Q: What does PBEsol give for the (0001) surface of Ag₃Sn (P6₃/mmc) (9.5 Å film) (remark: doubtful)?
A: The WF is 4.45 eV.

Q: What does LDA give for Co substituting for Rh in NbRhNi4 (F-43m) (1 in 4)?
A: The N(E) within ~0.4 eV of E_F is 1.242 states/eV per atom, the spin polarization near E_F is -14.23 %, the total spin moment per cell is 2.502 μB and the largest local magnetic moment (spin contribution) is 1.345 μB.

Q: What does BEEF-vdW give for GeNbSc (I4/mmm)?
A: The N(E) within ~0.4 eV of E_F is 0.874 states/eV per atom.

Q: What does PBEsol+D3(BJ) give for a (001) film of RbAgS3 (about 10 Å thick (on the ordered crystal's own axes))?
A: The conduction band minimum below the vacuum level is 3.26 eV.

Task: estimate the r2SCAN+D3(BJ) result for Al₂B₂GaInSb₆ (P1).
Answer: E_form 0.12 eV per atom

Task: estimate the PBEsol result for CaCl₈SrZn₂ (I4̄).
Answer: effective mass of electrons 0.40 mₑ

Q: What does MACE-MPA-0 (machine-learned potential) give for CuGaIrZn (I4̄m2)?
A: The E_form is -0.23 eV per atom.

Q: What does r²SCAN give for a freestanding sheet of Ag₂Cl₆Hf?
A: The conduction band minimum below the vacuum level is 4.11 eV.

Q: What does r²SCAN give for the (001) surface of Ba₂NiO₄ (I4/mmm) (19.3 Å film)?
A: The N(E) within ~0.2 eV of E_F is 0.924 states/eV per atom.

Q: What does PBEsol give for Co₂FeSe₄ (C2/m)?
A: The lattice parameter along the a axis is 11.60 angstrom, the unit-cell parameter b is 3.512 angstrom, the lattice parameter c is 6.069 angstrom, the mass per unit volume is 7.549 g/cm^3, the mean nearest-neighbor separation is 2.349 angstrom and the lattice angle β of the conventional cell is 119.4 °.

Q: What does r2SCAN+D3(BJ) give for a freestanding sheet of AlGaSe₃ (Cmc2₁) (1 layer)?
A: The conduction band minimum below the vacuum level is 3.91 eV.

Task: estimate the HSE06 result for Ba_Rb in GaHPRb (P3m1) (1 in 9) (remark: doubtful: it includes the strain energy of another functional's geometry).
Answer: substitutional energy 0.35 eV